Crystal, System, Functional, Remark, ¹⁷O C_Q [MHz]
amorphous In-Ga-Zn oxide (In:Ga:Zn = 10:1:1), "O atom (bonded to 2 In and 1 Ga; 3.06 Å from the defect) at an O vacancy holding two H (charge 0; as two H on metals; the missing O was bonded to 3 In and 1 Ga; nearest metals Ga at 1.8 Å, In at 2.3 Å, In at 2.4 Å, In at 2.5 Å and In at 3.6 Å)", HSE06 on r2SCAN geometries, such values missed their lab check; a learned potential made the glass; includes a lasting rearrangement of the glass, 4.93
non-crystalline In–Ga–Zn oxide with [In]:[Ga]:[Zn] = 1:3:6, "O atom (bonded to 1 In, 1 Ga and 2 Zn at 1.86 to 2.17 Å), defect-free, melt-quenched sample 6", LAK on r2SCAN geometries, such values missed their lab check; a learned potential made the glass, 1.47